[DFT-PBE] Hf2ZrCN2 in P-3m1, (10-10) slab, 5.6 Å thick: work function = 3.78 eV
[DFT-PBEsol] trigonal Te, (0001) slab, 10.0 Å thick: work function = 4.46 eV; vs expt.: Te (P3121): work function = 4.8 eV (approximate value)
[DFT-r2SCAN] NiFe, film with its surfaces parallel to the (001) planes, ≈9-Å-thick layer, film plane {110} in the underlying cubic frame, outermost Fe exchanged for Cu: work function = 4.45 eV
[DFT-PBE] ordered W0.5Mo0.5N in P6_3/mmc, (11-20) slab, 7.0 Å thick: work function = 4.04 eV
[DFT-r2SCAN] CoPt in R-3m, (11-20) surface, 6.6 Å film: work function = 4.76 eV
[DFT-PBE] MoP in P-6m2, (11-20) slab, 14.6 Å thick: work function = 4.58 eV
[DFT-PBE] D022 ZrAl3, (100) slab, 4.0 Å thick: work function = 3.93 eV; vs expt.: ZrAl3 (phase not stated): work function = 3.31 eV (1400 K, approximate)
[DFT-r2SCAN] HgSn3 in P63/mmc, (0001) surface, 11.0 Å film: work function = 4.27 eV
[DFT-PBEsol] WSeS, As_Se defect in a sheet, As doping level: 25% (remark: doubtful): work function = 5.41 eV
[DFT (LDA)] RuCoSi2 in P2_1, (001) slab, 4.6 Å thick: work function = 4.74 eV
[DFT-PBE] ordered Hf0.5Zr0.5S1.5Se0.5, P_S defect (site 1 of 3) in a sheet, P doping level: 5.56% (remark: doubtful: the k-mesh, or the interpolation on it, may be too coarse): work function = 6.12 eV
[DFT-PBE] NbC, film with its surfaces parallel to the (0001) planes, ca. 9 Å thick, outermost niobium exchanged for tantalum: work function = 3.63 eV
[optB88-vdW] TaSeTe in R3m, two-dimensional (2D) nanosheet, 4 layers thick (remark: doubtful): work function = 5.39 eV
[DFT-PBEsol] TiNbGe4 in F222, (110) slab, 6.5 Å thick: work function = 4.44 eV
[DFT-PBEsol] TiNiGe2 in Pmn2_1, (100) slab, 5.8 Å thick: work function = 4.52 eV
[DFT-PBE] HfSeTe, As_Te defect in a sheet, As doping level: 25% (remark: doubtful): work function = 5.38 eV
[DFT (LDA)] VRuO4 in P2_1/c, (010) slab, 4.7 Å thick: work function = 5.85 eV
[DFT-PBEsol] ScAg, (110) film, about 10 Å thick, with Li for the outermost Sc: work function = 3.44 eV
[DFT-PBEsol] IrSn4 in Ccce, (001) slab, 9.5 Å thick: work function = 4.30 eV
[DFT-PBEsol] rock-salt MnO, (001) slab, 6.5 Å thick (remark: not the ground state): work function = 3.18 eV
[DFT-PBE] ordered Nb0.5Ta0.5Mo in Fm-3m, (110) slab, 9.0 Å thick: work function = 4.49 eV
[vdW-DF-cx] ScInN2, (100) film, about 10 Å thick ({110} on the underlying cubic axes): work function = 4.05 eV
[DFT (LDA)] Zr2InC MAX phase, (11-20) slab, 8.3 Å thick: work function = 3.39 eV
[DFT-PBEsol] MgIn2, film with its surfaces parallel to the (010) planes, approximately 9 Å in thickness, {001}-oriented in the parent tetragonal frame, cadmium in place of the outermost indium: work function = 3.79 eV